DFT results

Within PBEsol with a finer k-mesh on r2SCAN+rVV10 geometries, a shorted capacitor of monoclinic (P21/c) HfO2 (001) between Mo(110) electrodes (8 cation planes thick, clamped to the polar phase's lattice, twofold axis a along the polar phase's long axis, bcc Mo strained to fit the film, abrupt single-domain model) (remark: not checked against measurements) is found to have an E − E_polar for the same capacitor stack of -24 meV per formula unit. ZrO2 (tetragonal, P42/nmc, (100) orientation) between the Si-terminated (001) faces of two CoSi2 electrodes shorted together (8 cation planes thick, clamped to the polar phase's lattice, pseudocubic indices, fourfold axis in the plane along the polar phase's long axis, fluorite-type CoSi2 strained to fit the film, abrupt single-domain model) was studied in PBEsol with a finer k-mesh on r2SCAN+rVV10 geometries (remark: not checked against measurements; the film's middle turned polar), where its E − E_polar for the same capacitor stack equals 2 meV per formula unit. Within LDA on r2SCAN+rVV10 geometries, a shorted capacitor of monoclinic (P21/c) HfO2 (001) between Si-ended CoSi2(001) electrodes (8 cation planes thick, clamped to the polar phase's lattice, twofold axis a along the polar phase's long axis, fluorite-type CoSi2 strained to fit the film, abrupt single-domain model) (remark: not checked against measurements; the electrode is strained by up to 5.6%) is found to have an E − E_polar for the same capacitor stack of -22 meV per formula unit and a part of the energy relative to the polar capacitor that comes from the two interfaces and the field of 0.23 J/m². (100)-oriented t-ZrO2 (P42/nmc) between two molybdenum (110) electrodes shorted together (8 cation planes thick, clamped to the polar phase's lattice, pseudocubic indices, fourfold axis in the plane along the polar phase's long axis, bcc Mo strained to fit the film, abrupt single-domain model) was studied in LDA on r2SCAN+rVV10 geometries (remark: not checked against measurements), where its E − E_polar for the same capacitor stack equals 22 meV per formula unit and its part of the energy relative to the polar capacitor that comes from the two interfaces and the field equals -0.10 J/m². a shorted capacitor of monoclinic (P21/c) Hf0.5Zr0.5O2 (001) between W(110) electrodes (8 cation planes thick, ordered alloy, clamped to the polar phase's lattice, twofold axis a along the polar phase's long axis, bcc W strained to fit the film, abrupt single-domain model) was studied in RPBE on r2SCAN+rVV10 geometries (remark: not checked against measurements), where its E − E_polar for the same capacitor stack equals -54 meV per formula unit and its part of the energy relative to the polar capacitor that comes from the two interfaces and the field equals 0.20 J/m². Within LDA on r2SCAN+rVV10 geometries, a zero-bias (short-circuit) capacitor with Ru(0001) contacts on both sides of a P21/c ZrO2(001) layer (8 cation planes thick, clamped to the polar phase's lattice, twofold axis a along the polar phase's long axis, hcp Ru strained to fit the film, abrupt single-domain model) (remark: not checked against measurements; the electrode is strained by up to 5.5%) is found to have an E − E_polar for the same capacitor stack of -30 meV per formula unit and a part of the energy relative to the polar capacitor that comes from the two interfaces and the field of 0.07 J/m².